DFT results

gas-phase dissociation Nb(NtBu)Br2⁻ → Nb(NtBu)Br⁻ + Br by ωB97M-V//ωB97X-D3(BJ) (remark: not checked against measurements) => ΔE of dissociation at 0 K 4.61 eV